Calculated properties

rev-vdW-DF2//r2SCAN+rVV10 gives SiMe3(NMe2) adsorbed on bare tetragonal SrTiO3(001), TiO2-ended (molecular adsorption, coverage 0.83 nm⁻²) (remark: not checked against measurements; the real surface's reconstruction is left out; at best metastable, as a reacted form is lower in r2SCAN+rVV10) an Ead (negative values indicate attraction to the surface) of -1.38 eV.

HSE06-D3//r2SCAN+rVV10 predicts that AlMeCl2 adsorbed on bare monoclinic HfO2(-111) (molecular adsorption, coverage 0.76 nm⁻²) (remark: not checked against measurements; counts from the monomer, though the vapour can be largely dimers) has an Ead (negative values indicate attraction to the surface) of -3.60 eV.

ωB97M-V//r2SCAN+rVV10 gives EtOH adsorbed on chlorinated α-Al2O3(0001), with 5.1 terminal Cl and 5.1 bridging OH per nm² (coverage 0.73 per nm², intact) (remark: not checked against measurements) an Ead (negative values indicate attraction to the surface) of -1.13 eV.

RPBE//rev-vdW-DF2 predicts that I adatom on Si-terminated tetragonal MoSi2(112) at a C6H6 precoverage of 1.8 nm⁻² (surface cell area 1.65 nm²) (remark: the same calculation in rev-vdW-DF2 missed its lab check on clean surfaces; an adsorbed state may be short-lived) has an adsorption energy, with more negative values meaning stronger binding of -2.09 eV.

RPBE//rev-vdW-DF2 gives N2O* on (CH3)3CN-precovered Mo(110), 2.9 (CH3)3CN nm⁻² (surface cell area 1.75 nm²) (remark: the same calculation in rev-vdW-DF2 missed its lab check on clean surfaces; an adsorbed state may be short-lived; it may split as it lands) an adsorption energy, with more negative values meaning stronger binding of -1.23 eV.

HSE06-D3//r2SCAN+rVV10 gives SiMe3(NHSiMe3) adsorbed on Si0.5Ge0.5(100), with OH on each dimer's Si and H on its Ge, on alternate sides of the row (molecular adsorption, coverage 0.82 nm⁻²) (remark: not checked against measurements; one random arrangement of the alloy) an Ead (negative values indicate attraction to the surface) of -0.93 eV.

optB88-vdW//rev-vdW-DF2 predicts that NbBr5(ads) on NbSi2(10-12) (Si-term., 6.5 CH3/nm² preadsorbed) (surface cell area 1.53 nm²) (remark: the same calculation in rev-vdW-DF2 missed its lab check on clean surfaces; the surface itself rearranges; includes a transfer of charge that depends on the cell, and is probably overstated; it may split as it lands; may include a further rebuilding of the surface) has an adsorption energy, with more negative values meaning stronger binding of -1.26 eV.

HSE06-D3//r2SCAN+rVV10 predicts that PH3 adsorbed on Ge(111), with one H on each top Ge atom (coverage 0.80 per nm², intact) (remark: not checked against measurements) has an Ead (negative values indicate attraction to the surface) of -0.22 eV.

RPBE//rev-vdW-DF2 predicts that CO/RhSi(011) (MnP-type, b < a < c setting, Si-terminated) with 3.8 Cl/nm² preadsorbed (surface cell area 1.58 nm²) (remark: the same calculation in rev-vdW-DF2 missed its lab check on clean surfaces) has an adsorption energy, with more negative values meaning stronger binding of -0.85 eV and a change in adsorption energy relative to the clean surface (positive = weaker binding) of -0.04 eV.

RPBE//rev-vdW-DF2 gives NO adsorbed on Si-terminated CoSi2(111) precovered with 5.4 N per nm² (surface cell area 1.12 nm²) (remark: the same calculation in rev-vdW-DF2 missed its lab check on clean surfaces; the surface itself rearranges; the layer rearranges into a higher form than its reference, and a lower one may exist; the layer has a lower arrangement that the search missed; may include a further rebuilding of the surface; the layer is metastable) an adsorption energy, with more negative values meaning stronger binding of -1.59 eV.

r2SCAN+rVV10 gives ClF3 adsorbate on bixbyite In2O3(111) bearing 3.4 bridging F per nm² from fluorination (molecular adsorption, coverage 0.56 nm⁻²) (remark: not checked against measurements; partly dissociated, with a bond stretched by over 18%; at best metastable, as a reacted form is lower in r2SCAN+rVV10) an Ead (negative values indicate attraction to the surface) of -1.50 eV.

RPBE//rev-vdW-DF2 predicts that RhCl3* on NH-precovered Rh(111), 7.9 NH nm⁻² (surface cell area 1.01 nm²) (remark: the same calculation in rev-vdW-DF2 missed its lab check on clean surfaces) has an adsorption energy, with more negative values meaning stronger binding of -1.98 eV.

RPBE-D3//r2SCAN+rVV10 predicts that AsH3/GaAs(110), clean surface (molecular adsorption, coverage 0.74 nm⁻²) (remark: the same calculation in r2SCAN+rVV10 missed its lab check) has an Ead (negative values indicate attraction to the surface) of -0.49 eV.

optB88-vdW//rev-vdW-DF2 predicts that MoF5(ads) on Mo3Si(110) (Si-term., 3.0 N(CH3)2/nm² preadsorbed) (surface cell area 1.35 nm²) (remark: the same calculation in rev-vdW-DF2 missed its lab check on clean surfaces; the layer rearranges into a higher form than its reference, and a lower one may exist) has an adsorption energy, with more negative values meaning stronger binding of -2.70 eV.

optB88-vdW//rev-vdW-DF2 predicts that CH3CHCH2 adsorbed on Al/Rh-terminated RhAl(110) precovered with 5.9 Al(CH3) per nm² (1.01 nm² cell) (remark: the same calculation in rev-vdW-DF2 missed its lab check on clean surfaces) has an adsorption energy, with more negative values meaning stronger binding of -0.28 eV.

ωB97M-V//r2SCAN+rVV10 gives ZrCl4 adsorbed on GaN(0001), with H on three in four of the top Ga atoms (coverage 0.95 per nm², intact) (remark: not checked against measurements; the slab has an unscreened polarization field; a bond of the surface opens) an Ead (negative values indicate attraction to the surface) of -2.25 eV.